Relaxed structures from a DFT study of O3 adsorbed on bare tetragonal W2N(001), of the β-Mo2N type

They can include metastable forms and reference structures, such as a clean host or a free molecule. Learned potentials proposed many of the starting structures, and made any amorphous part.

A slab (32 N, 3 O and 64 W atoms), relaxed in r2SCAN+rVV10 with the first 48 atoms held:
99
Lattice="12.1025 0 0 0 12.1025 0 0 0 23" pbc="T T F"
W 3.026 0 5
W 9.077 0 5
W 0 3.026 5
W 6.051 3.026 5
W 3.026 6.051 5
W 9.077 6.051 5
W 0 9.077 5
W 6.051 9.077 5
N 4.538 1.513 5.143
N 10.59 1.513 5.143
N 1.513 4.538 5.143
N 7.564 4.538 5.143
N 4.538 7.564 5.143
N 10.59 7.564 5.143
N 1.513 10.59 5.143
N 7.564 10.59 5.143
W 0 0 5.286
W 6.051 0 5.286
W 3.026 3.026 5.286
W 9.077 3.026 5.286
W 0 6.051 5.286
W 6.051 6.051 5.286
W 3.026 9.077 5.286
W 9.077 9.077 5.286
W 1.513 1.513 6.96
W 7.564 1.513 6.96
W 4.538 4.538 6.96
W 10.59 4.538 6.96
W 1.513 7.564 6.96
W 7.564 7.564 6.96
W 4.538 10.59 6.96
W 10.59 10.59 6.96
N 3.026 0 7.103
N 9.077 0 7.103
N 0 3.026 7.103
N 6.051 3.026 7.103
N 3.026 6.051 7.103
N 9.077 6.051 7.103
N 0 9.077 7.103
N 6.051 9.077 7.103
W 4.538 1.513 7.246
W 10.59 1.513 7.246
W 1.513 4.538 7.246
W 7.564 4.538 7.246
W 4.538 7.564 7.246
W 10.59 7.564 7.246
W 1.513 10.59 7.246
W 7.564 10.59 7.246
W 0.008 12.095 8.928
W 3.023 3.033 9.032
W 9.069 9.08 9.031
N 1.498 1.513 9.091
N 7.558 1.512 9.055
W 9.069 3.034 9.077
N 4.538 4.544 9.071
N 10.591 4.545 9.055
W 6.04 6.063 9.144
N 1.517 7.57 9.067
N 7.559 7.565 9.07
W 3.014 9.089 9.129
N 4.532 10.585 9.067
N 10.59 10.605 9.091
W 0.004 6.051 9.153
W 6.051 12.099 9.152
W 3.029 0.021 9.342
W 6.044 3.023 9.33
W 0.049 3.057 9.348
W 2.989 6.015 9.334
W 9.08 6.058 9.33
W 6.088 9.114 9.334
W 12.083 9.075 9.341
W 9.046 12.054 9.347
W 1.529 10.573 10.912
W 4.538 1.555 10.955
W 1.546 4.525 10.978
W 7.559 4.543 10.955
W 4.504 7.599 10.953
W 10.548 7.565 10.955
W 7.578 10.556 10.977
N 0.024 12.079 11.039
W 7.572 1.52 11.052
W 10.583 4.532 11.052
W 4.605 4.606 11.08
W 1.485 7.511 11.065
W 7.497 7.497 11.08
W 4.592 10.618 11.065
W 10.598 1.505 11.199
N 3.057 3.056 11.192
N 9.047 9.046 11.191
N 9.013 3.09 11.29
N 3.022 9.081 11.326
N 6.078 0.028 11.378
W 1.593 1.437 11.379
N 12.075 6.026 11.378
N 6.028 6.075 11.396
W 10.665 10.511 11.379
O 10.649 1.456 12.916
O 1.704 1.247 13.069
O 10.854 10.399 13.069

A slab (32 N, 3 O and 64 W atoms), relaxed in rev-vdW-DF2 with the first 48 atoms held:
99
Lattice="12.1522 0 0 0 12.1522 0 0 0 23.0943" pbc="T T F"
W 3.038 0 5.02
W 9.114 0 5.02
W 0 3.038 5.02
W 6.076 3.038 5.02
W 3.038 6.076 5.02
W 9.114 6.076 5.02
W 0 9.114 5.02
W 6.076 9.114 5.02
N 4.557 1.519 5.164
N 10.633 1.519 5.164
N 1.519 4.557 5.164
N 7.595 4.557 5.164
N 4.557 7.595 5.164
N 10.633 7.595 5.164
N 1.519 10.633 5.164
N 7.595 10.633 5.164
W 0 0 5.308
W 6.076 0 5.308
W 3.038 3.038 5.308
W 9.114 3.038 5.308
W 0 6.076 5.308
W 6.076 6.076 5.308
W 3.038 9.114 5.308
W 9.114 9.114 5.308
W 1.519 1.519 6.989
W 7.595 1.519 6.989
W 4.557 4.557 6.989
W 10.633 4.557 6.989
W 1.519 7.595 6.989
W 7.595 7.595 6.989
W 4.557 10.633 6.989
W 10.633 10.633 6.989
N 3.038 0 7.132
N 9.114 0 7.132
N 0 3.038 7.132
N 6.076 3.038 7.132
N 3.038 6.076 7.132
N 9.114 6.076 7.132
N 0 9.114 7.132
N 6.076 9.114 7.132
W 4.557 1.519 7.276
W 10.633 1.519 7.276
W 1.519 4.557 7.276
W 7.595 4.557 7.276
W 4.557 7.595 7.276
W 10.633 7.595 7.276
W 1.519 10.633 7.276
W 7.595 10.633 7.276
N 1.523 1.52 9.13
N 7.605 1.518 9.121
N 4.569 4.554 9.125
N 10.642 4.553 9.106
W 6.085 6.09 9.091
W 12.143 6.062 9.092
N 1.508 7.598 9.125
N 7.587 7.599 9.106
N 4.553 10.632 9.129
N 10.624 10.634 9.121
W 0 -0.001 9.179
W 6.076 0.001 9.179
W 9.131 3.025 9.187
W 3.045 3.053 9.222
W 3.032 9.099 9.222
W 9.097 9.127 9.187
W 3.038 0 9.405
W 9.114 0 9.393
W 6.059 3.024 9.384
W 12.118 3.002 9.377
W 3.038 6.076 9.358
W 9.114 6.076 9.364
W 0.018 9.128 9.384
W 6.111 9.15 9.376
W 7.613 4.572 11.012
W 1.501 4.655 11.048
W 4.576 7.497 11.048
W 10.615 7.58 11.012
W 7.576 10.645 11.05
W 1.511 1.546 11.144
W 4.568 1.526 11.056
W 7.573 1.534 11.136
W 10.653 1.507 11.05
W 10.528 4.499 11.126
W 7.701 7.652 11.126
W 1.508 10.625 11.056
W 4.565 10.606 11.144
W 10.655 10.618 11.136
W 4.452 4.568 11.174
N 6.17 6.06 11.196
N 12.058 6.091 11.196
W 1.625 7.583 11.174
N 0.012 0.001 11.403
N 6.064 -0.001 11.403
N 3.009 3.016 11.445
N 9.093 2.981 11.431
N 3.067 9.136 11.444
N 9.135 9.171 11.431
O 4.233 6.027 12.697
O 1.844 6.124 12.695
O 3.039 6.077 13.557

A slab (32 N, 3 O and 64 W atoms), relaxed in vdW-DF2 with the first 48 atoms held:
99
Lattice="12.4571 0 0 0 12.4571 0 0 0 23.6739" pbc="T T F"
W 3.115 0 5.146
W 9.343 0 5.146
W 0 3.115 5.146
W 6.228 3.115 5.146
W 3.115 6.228 5.146
W 9.343 6.228 5.146
W 0 9.343 5.146
W 6.228 9.343 5.146
N 4.671 1.557 5.294
N 10.9 1.557 5.294
N 1.557 4.671 5.294
N 7.786 4.671 5.294
N 4.671 7.786 5.294
N 10.9 7.786 5.294
N 1.557 10.9 5.294
N 7.786 10.9 5.294
W 0 0 5.441
W 6.228 0 5.441
W 3.115 3.115 5.441
W 9.343 3.115 5.441
W 0 6.228 5.441
W 6.228 6.228 5.441
W 3.115 9.343 5.441
W 9.343 9.343 5.441
W 1.557 1.557 7.164
W 7.786 1.557 7.164
W 4.671 4.671 7.164
W 10.9 4.671 7.164
W 1.557 7.786 7.164
W 7.786 7.786 7.164
W 4.671 10.9 7.164
W 10.9 10.9 7.164
N 3.115 0 7.311
N 9.343 0 7.311
N 0 3.115 7.311
N 6.228 3.115 7.311
N 3.115 6.228 7.311
N 9.343 6.228 7.311
N 0 9.343 7.311
N 6.228 9.343 7.311
W 4.671 1.557 7.458
W 10.9 1.557 7.458
W 1.557 4.671 7.458
W 7.786 4.671 7.458
W 4.671 7.786 7.458
W 10.9 7.786 7.458
W 1.557 10.9 7.458
W 7.786 10.9 7.458
W 12.417 6.283 9.193
W 3.126 9.341 9.235
W 3.139 3.174 9.334
N 10.928 4.686 9.345
N 7.759 7.789 9.336
N 7.801 1.534 9.361
N 1.577 1.594 9.353
W 9.38 3.064 9.391
N 4.683 4.668 9.364
W 6.132 6.23 9.39
N 1.572 7.767 9.37
W 9.36 9.355 9.405
N 4.665 10.848 9.357
N 10.917 10.906 9.374
W 0.015 12.446 9.414
W 6.253 12.415 9.402
W 12.339 2.982 9.641
W 9.404 6.297 9.604
W 3.081 12.429 9.645
W 6.197 3.12 9.666
W 3.11 6.236 9.695
W 0.024 9.322 9.681
W 6.357 9.459 9.685
W 9.341 12.445 9.692
W 1.501 4.734 11.231
W 7.804 4.738 11.24
W 10.903 1.542 11.342
W 4.635 1.666 11.335
W 10.92 7.692 11.293
W 1.673 10.861 11.302
W 1.423 1.395 11.422
W 7.703 1.658 11.418
W 10.699 4.564 11.408
N 12.424 6.206 11.405
W 4.559 7.515 11.437
W 7.973 7.93 11.403
N 3.203 9.296 11.427
W 7.81 10.899 11.364
W 10.943 10.889 11.442
W 4.774 11.157 11.431
N 2.968 2.991 11.498
N 6.567 6.353 11.488
N 9.291 3.034 11.744
N 6.307 0.092 11.759
W 1.56 7.851 11.767
N 9.459 9.435 11.765
N 12.422 12.365 11.76
W 3.654 4.429 12.886
O 4.35 6.202 12.956
O 1.413 7.916 13.495
O 3.189 3.811 14.436

A slab (32 N, 3 O and 64 W atoms), relaxed in rev-vdW-DF2 with the first 48 atoms held:
99
Lattice="12.1522 0 0 0 12.1522 0 0 0 23.0943" pbc="T T F"
W 3.038 0 5.02
W 9.114 0 5.02
W 0 3.038 5.02
W 6.076 3.038 5.02
W 3.038 6.076 5.02
W 9.114 6.076 5.02
W 0 9.114 5.02
W 6.076 9.114 5.02
N 4.557 1.519 5.164
N 10.633 1.519 5.164
N 1.519 4.557 5.164
N 7.595 4.557 5.164
N 4.557 7.595 5.164
N 10.633 7.595 5.164
N 1.519 10.633 5.164
N 7.595 10.633 5.164
W 0 0 5.308
W 6.076 0 5.308
W 3.038 3.038 5.308
W 9.114 3.038 5.308
W 0 6.076 5.308
W 6.076 6.076 5.308
W 3.038 9.114 5.308
W 9.114 9.114 5.308
W 1.519 1.519 6.989
W 7.595 1.519 6.989
W 4.557 4.557 6.989
W 10.633 4.557 6.989
W 1.519 7.595 6.989
W 7.595 7.595 6.989
W 4.557 10.633 6.989
W 10.633 10.633 6.989
N 3.038 0 7.132
N 9.114 0 7.132
N 0 3.038 7.132
N 6.076 3.038 7.132
N 3.038 6.076 7.132
N 9.114 6.076 7.132
N 0 9.114 7.132
N 6.076 9.114 7.132
W 4.557 1.519 7.276
W 10.633 1.519 7.276
W 1.519 4.557 7.276
W 7.595 4.557 7.276
W 4.557 7.595 7.276
W 10.633 7.595 7.276
W 1.519 10.633 7.276
W 7.595 10.633 7.276
W 0.007 12.128 8.996
N 1.52 1.52 9.13
N 7.596 1.52 9.125
W 3.049 3.072 9.089
N 10.626 4.549 9.101
N 4.568 4.571 9.109
W 12.14 6.06 9.087
N 1.515 7.596 9.131
N 7.592 7.591 9.107
W 3.026 9.146 9.075
W 9.119 9.098 9.073
N 4.556 10.637 9.106
N 10.631 10.632 9.133
W 6.071 -0.001 9.196
W 9.128 3.028 9.191
W 6.072 6.079 9.191
W 3.008 0.021 9.384
W 0.032 3.02 9.384
W 6.063 3.022 9.377
W 2.996 6.088 9.388
W 9.124 6.085 9.37
W 0.01 9.119 9.42
W 6.085 9.128 9.372
W 9.13 12.128 9.385
W 10.651 1.491 10.98
W 4.546 1.561 11.012
W 7.598 4.537 11.015
W 1.509 4.563 11.004
W 4.539 7.649 10.995
W 10.6 7.552 10.999
W 7.611 10.593 11.009
W 1.547 10.661 10.985
W 7.586 1.504 11.132
W 10.576 4.494 11.115
W 4.599 4.618 11.125
W 7.525 7.53 11.125
W 4.624 10.71 11.119
N 0 12.149 11.115
N 3.061 3.071 11.246
N 12.123 6.049 11.232
N 3.061 9.148 11.217
N 9.084 9.074 11.226
N 6.1 0.022 11.433
W 1.532 1.546 11.425
N 9.094 3.006 11.414
N 6.065 6.073 11.433
W 1.493 7.614 11.416
W 10.638 10.583 11.422
O 1.455 1.503 13.144
O 1.454 7.671 13.137
O 10.755 10.575 13.138

A slab (32 N, 3 O and 64 W atoms), relaxed in vdW-DF2 with the first 48 atoms held:
99
Lattice="12.4571 0 0 0 12.4571 0 0 0 23.6739" pbc="T T F"
W 3.115 0 5.146
W 9.343 0 5.146
W 0 3.115 5.146
W 6.228 3.115 5.146
W 3.115 6.228 5.146
W 9.343 6.228 5.146
W 0 9.343 5.146
W 6.228 9.343 5.146
N 4.671 1.557 5.294
N 10.9 1.557 5.294
N 1.557 4.671 5.294
N 7.786 4.671 5.294
N 4.671 7.786 5.294
N 10.9 7.786 5.294
N 1.557 10.9 5.294
N 7.786 10.9 5.294
W 0 0 5.441
W 6.228 0 5.441
W 3.115 3.115 5.441
W 9.343 3.115 5.441
W 0 6.228 5.441
W 6.228 6.228 5.441
W 3.115 9.343 5.441
W 9.343 9.343 5.441
W 1.557 1.557 7.164
W 7.786 1.557 7.164
W 4.671 4.671 7.164
W 10.9 4.671 7.164
W 1.557 7.786 7.164
W 7.786 7.786 7.164
W 4.671 10.9 7.164
W 10.9 10.9 7.164
N 3.115 0 7.311
N 9.343 0 7.311
N 0 3.115 7.311
N 6.228 3.115 7.311
N 3.115 6.228 7.311
N 9.343 6.228 7.311
N 0 9.343 7.311
N 6.228 9.343 7.311
W 4.671 1.557 7.458
W 10.9 1.557 7.458
W 1.557 4.671 7.458
W 7.786 4.671 7.458
W 4.671 7.786 7.458
W 10.9 7.786 7.458
W 1.557 10.9 7.458
W 7.786 10.9 7.458
W 9.364 9.325 9.247
W 3.072 9.384 9.22
W 12.454 12.428 9.204
W 3.117 3.145 9.259
N 10.913 4.677 9.344
W 12.426 6.217 9.276
N 1.562 1.557 9.377
N 7.798 1.564 9.373
W 9.383 3.094 9.423
N 4.682 4.684 9.357
W 6.24 6.216 9.417
N 1.559 7.788 9.383
N 7.802 7.796 9.363
N 4.653 10.888 9.351
N 10.904 10.898 9.382
W 6.234 12.443 9.421
W 3.069 0.005 9.669
W 12.453 3.042 9.674
W 6.182 3.07 9.662
W 3.022 6.203 9.673
W 9.326 6.218 9.661
W 12.429 9.3 9.721
W 6.259 9.383 9.658
W 9.333 12.403 9.682
W 4.619 7.897 11.249
W 10.927 1.527 11.28
W 4.622 1.651 11.306
W 7.811 4.623 11.296
W 1.587 4.672 11.29
W 10.865 7.766 11.295
W 7.847 10.808 11.311
W 1.647 10.925 11.269
W 7.727 1.525 11.434
W 10.789 4.554 11.419
W 4.71 4.767 11.43
W 7.606 7.656 11.441
N 3.122 9.369 11.411
W 4.792 11.041 11.42
N 12.433 12.427 11.39
N 3.097 3.121 11.462
N 12.385 6.155 11.495
N 9.308 9.269 11.465
N 6.269 0.032 11.748
N 9.287 3.034 11.725
W 1.442 7.701 11.736
W 1.518 1.504 11.762
N 6.181 6.178 11.759
W 10.902 10.825 11.758
O 1.519 1.544 13.499
O 1.526 7.858 13.467
O 11.026 10.818 13.491

A slab (32 N and 64 W atoms), relaxed in vdW-DF2 with the first 48 atoms held:
96
Lattice="12.4571 0 0 0 12.4571 0 0 0 23.6739" pbc="T T F"
W 3.115 0 5.146
W 9.343 0 5.146
W 0 3.115 5.146
W 6.228 3.115 5.146
W 3.115 6.228 5.146
W 9.343 6.228 5.146
W 0 9.343 5.146
W 6.228 9.343 5.146
N 4.671 1.557 5.294
N 10.9 1.557 5.294
N 1.557 4.671 5.294
N 7.786 4.671 5.294
N 4.671 7.786 5.294
N 10.9 7.786 5.294
N 1.557 10.9 5.294
N 7.786 10.9 5.294
W 0 0 5.441
W 6.228 0 5.441
W 3.115 3.115 5.441
W 9.343 3.115 5.441
W 0 6.228 5.441
W 6.228 6.228 5.441
W 3.115 9.343 5.441
W 9.343 9.343 5.441
W 1.557 1.557 7.164
W 7.786 1.557 7.164
W 4.671 4.671 7.164
W 10.9 4.671 7.164
W 1.557 7.786 7.164
W 7.786 7.786 7.164
W 4.671 10.9 7.164
W 10.9 10.9 7.164
N 3.115 0 7.311
N 9.343 0 7.311
N 0 3.115 7.311
N 6.228 3.115 7.311
N 3.115 6.228 7.311
N 9.343 6.228 7.311
N 0 9.343 7.311
N 6.228 9.343 7.311
W 4.671 1.557 7.458
W 10.9 1.557 7.458
W 1.557 4.671 7.458
W 7.786 4.671 7.458
W 4.671 7.786 7.458
W 10.9 7.786 7.458
W 1.557 10.9 7.458
W 7.786 10.9 7.458
W 12.387 6.3 9.239
N 7.773 1.55 9.347
W 3.181 3.046 9.284
N 10.887 4.7 9.345
W 6.239 6.249 9.266
N 1.529 7.798 9.346
N 7.779 7.791 9.349
N 4.679 10.914 9.346
N 10.893 10.904 9.348
W 6.278 12.409 9.291
W 12.436 12.448 9.266
W 9.317 3.089 9.391
W 3.136 9.372 9.394
W 9.334 9.354 9.389
N 1.522 1.528 9.459
N 4.696 4.706 9.473
W 3.128 0.026 9.743
W 12.293 2.987 9.657
W 6.204 3.106 9.748
W 9.308 6.189 9.661
W 3.248 6.398 9.663
W 0.048 9.385 9.663
W 6.267 9.354 9.683
W 9.341 12.429 9.684
W 1.393 4.833 11.079
W 11.018 1.444 11.349
W 7.714 4.792 11.327
W 10.955 7.731 11.28
W 7.758 10.926 11.344
W 1.439 10.976 11.328
W 4.851 1.374 11.434
W 7.877 1.635 11.429
W 10.744 4.521 11.423
W 4.791 7.671 11.351
W 1.716 7.944 11.425
W 7.938 7.893 11.437
W 4.602 10.809 11.428
W 10.806 10.759 11.436
W 1.966 2.209 11.499
W 3.986 4.244 11.508
N 6.319 6.288 11.516
N 12.394 6.295 11.509
N 12.412 12.384 11.52
N 6.323 12.367 11.657
N 9.309 3.078 11.763
N 9.356 9.344 11.796
N 3.155 9.383 11.765
N 3.684 2.524 12.558
